Computed values

Task: estimate the rev-vdW-DF2 result for the transition-state structure for H diffusing into Ti₅Si₃(0001) (Si/Ti termination) (the weakest-bound atom of a 10.4 H atoms/nm² adlayer (5 per cell), others kept on the surface, between its most stable site within 2.15 Å below the surface and that 2.15–4.3 Å deep).
Answer: maximum host displacement Δr_max due to all H atoms in the cell 0.25 Å and elastic energy stored in the cell's host lattice by all its hydrogen atoms 0.32 eV

Q: What does rev-vdW-DF2 give for the transition state for diffusion of N into the stepped Rh(211) surface (weakest-bound N_ads of 7 per cell (9.9 atoms nm⁻²), between its minimum-energy sites on the surface and in the first 2.15 Å below, coadsorbates staying on the surface) (remark: a whole plane shifted sideways, so it may depend on the slab's size)?
A: The maximum host displacement Δr_max due to all N atoms in the cell is 1.44 Å and the elastic energy stored in the cell's host lattice by all its nitrogen atoms is 4.22 eV.

Task: estimate the rev-vdW-DF2 result for the F adatom on the Si-terminated tetragonal WSi₂(112) surface (8 F adatoms per cell (9.7 nm⁻²), the most weakly bound one in its preferred site while the rest remain adsorbed) (remark: metastable, as a structure with another adatom moved lies lower).
Answer: maximum host displacement Δr_max due to all F atoms in the cell 1.00 Å and elastic energy stored in the cell's host lattice by all its fluorine atoms 3.37 eV

Q: What does rev-vdW-DF2 give for atomic phosphorus incorporated interstitially just below the Si-terminated (101̄2) facet of TaSi₂ (P: 1.0 at./nm², strongest-binding site 2.15–4.3 Å deep) (remark: metastable, as a structure with a displaced host atom lies over 1 eV lower)?
A: The largest host-lattice atomic displacement u_max is 0.93 Å and the energy penalty for host lattice deformation is 4.00 eV.

Task: estimate the rev-vdW-DF2 result for the barrier-top configuration for F diffusion into tetragonal MoSi₂(112) (Si-terminated) (weakest-bound F_ads of 8 per cell (9.7 atoms nm⁻²), between its minimum-energy sites on the surface and in the first 2.15 Å below, coadsorbates staying on the surface) (remark: a whole plane shifted sideways, so it may depend on the slab's size).
Answer: maximum host displacement Δr_max due to all F atoms in the cell 1.40 Å and elastic energy stored in the cell's host lattice by all its fluorine atoms 6.31 eV

Q: What does rev-vdW-DF2 give for subsurface interstitial B under the Al-terminated Al3Ti(110) surface (1.4 B atoms/nm², most stable site up to 2.15 Å deep)?
A: The largest host-lattice atomic displacement u_max is 0.36 Å and the energy penalty for host lattice deformation is 0.43 eV.

Q: What does rev-vdW-DF2 give for the transition-state structure for H diffusing into TiSi(210) (Si/Ti termination) (axes b < c < a, 1.0 H atoms/nm², between its most stable site up to 2.15 Å deep and that 2.15 to 4.3 Å deep)?
A: The largest host-lattice atomic displacement u_max is 0.10 Å and the energy penalty for host lattice deformation is 0.12 eV.

Q: What does rev-vdW-DF2 give for chlorine interstitial in the subsurface region of W(110) (Cl: 1.8 at./nm², strongest-binding site 2.15–4.3 Å deep) (remark: metastable, as a structure with a displaced host atom lies over 1 eV lower)?
A: The largest host-lattice atomic displacement u_max is 0.93 Å and the energy penalty for host lattice deformation is 5.21 eV.

Q: What does rev-vdW-DF2 give for the transition-state structure for F diffusing into NiSi(111) (Ni/Si termination) (axes b < a < c, the most weakly bound atom of an adsorbed layer of 5.2 F atoms/nm² (4 per cell), with the others left on the surface, between its most stable site on the surface and that up to 2.15 Å deep) (remark: a whole plane shifted sideways, so it may depend on the slab's size; the saddle leads to a state with another adatom moved)?
A: The maximum host displacement Δr_max due to all F atoms in the cell is 1.23 Å and the elastic energy stored in the cell's host lattice by all its fluorine atoms is 2.42 eV.

Task: estimate the rev-vdW-DF2 result for subsurface interstitial H under the Si-terminated PtSi(011) surface (axes b < a < c, the most weakly bound atom of an adsorbed layer of 10.1 H atoms/nm² (8 per cell), with the others left on the surface, most stable site up to 2.37 Å deep).
Answer: maximum host displacement Δr_max due to all H atoms in the cell 0.57 Å and elastic energy stored in the cell's host lattice by all its hydrogen atoms 0.92 eV

Task: estimate the rev-vdW-DF2 result for atomic H on the Si-terminated MnP-type RhSi(011) surface (axes b < a < c, the most weakly bound atom of an adsorbed layer of 10.1 H atoms/nm² (8 per cell), with the others left on the surface, most stable site).
Answer: maximum host displacement Δr_max due to all H atoms in the cell 0.24 Å and elastic energy stored in the cell's host lattice by all its hydrogen atoms 0.80 eV

Q: What does rev-vdW-DF2 give for fluorine interstitial in the subsurface region of Ti(0001) (areal fluorine concentration 1.9 nm⁻², lowest-energy configuration with the atom in the first 2.15 Å below the surface) (remark: magnetic, but relaxed without spin)?
A: The largest host-lattice atomic displacement u_max is 0.24 Å and the energy penalty for host lattice deformation is 0.47 eV.

Task: estimate the rev-vdW-DF2 result for F/Ru(101̄0) (7 F adatoms per cell (10.1 nm⁻²), the most weakly bound one in its preferred site while the rest remain adsorbed).
Answer: maximum host displacement Δr_max due to all F atoms in the cell 0.17 Å and elastic energy stored in the cell's host lattice by all its fluorine atoms 0.52 eV

Task: estimate the rev-vdW-DF2 result for nitrogen interstitial in the subsurface region of Cu(110) (N: 1.8 at./nm², strongest-binding site 2.15–4.3 Å deep).
Answer: largest host-lattice atomic displacement u_max 0.18 Å and energy penalty for host lattice deformation 0.45 eV

Q: What does rev-vdW-DF2 give for Si absorbed interstitially below the ferromagnetic Ni(100) surface (Si: 1.8 at./nm², strongest-binding site 2.15–4.3 Å deep) (remark: metastable, as a structure with a displaced host atom lies over 1 eV lower)?
A: The largest host-lattice atomic displacement u_max is 0.70 Å and the energy penalty for host lattice deformation is 3.47 eV.

Q: What does rev-vdW-DF2 give for the transition state for diffusion of F into the Ru/Si-terminated CsCl-type RuSi(110) surface (weakest-bound F_ads of 7 per cell (9.6 atoms nm⁻²), between its minimum-energy sites on the surface and in the first 2.15 Å below, coadsorbates staying on the surface) (remark: the saddle leads to a state with a displaced host atom)?
A: The maximum host displacement Δr_max due to all F atoms in the cell is 1.37 Å and the elastic energy stored in the cell's host lattice by all its fluorine atoms is 8.04 eV.